orthorhombic lithium indium selenide(110)
functional: r2SCAN+rVV10
surface energy per unit area: 0.55 J/m2

V3CaO8(10-1) (C2/m, #12)
functional: r²SCAN
remark: perhaps lowered by a distortion
surface energy per unit area: 0.57 J/m2

Zn3CuMg2(311) (P4_332, #212)
functional: r²SCAN
surface energy per unit area: 1.17 J/m2

PdRb2Cs2Te2Cl2(130) (Cmmm, #65)
functional: r2SCAN+rVV10
surface energy per unit area: 0.37 J/m2

BeZnPN3(11-1) (Cc, #9)
functional: r²SCAN
surface energy per unit area: 2.01 J/m2

Zn2CdF6(102) (P4_2/mnm, #136)
functional: r²SCAN
surface energy per unit area: 0.60 J/m2

Ba4As2Te (I-42d), (112) surface
functional: r2SCAN+rVV10
surface energy per unit area: 0.65 J/m2

Ga2Zn4Ir5Nb5Mg2Li2(051) (Imm2, #44)
functional: r²SCAN
remark: may be polar
surface energy per unit area: 1.97 J/m2

LiFeO2 (Pnma), (110) surface
functional: r²SCAN
surface energy per unit area: 1.09 J/m2

T1-pentamolybdenum trisilicide(301)
functional: r²SCAN
surface energy per unit area: 2.64 J/m2

GeSbTe2I(0001) (R-3m, #166)
functional: r2SCAN+rVV10
surface energy per unit area: 0.12 J/m2

Mo8Sc3N16(0001) (R-3m, #166)
functional: r²SCAN
surface energy per unit area: 1.81 J/m2

AuPtCo2Ta3(100) (Cmmm, #65)
functional: r²SCAN
surface energy per unit area: 2.10 J/m2

LaRbSe2(0001) (R-3m, #166)
functional: r2SCAN+rVV10
surface energy per unit area: 0.53 J/m2

HfSb2O5 (Pbcn), (101) surface
functional: r²SCAN
remark: perhaps lowered by a distortion
surface energy per unit area: 0.42 J/m2

gamma-copper iodide(100)
functional: r2SCAN+rVV10
surface energy per unit area: 0.25 J/m2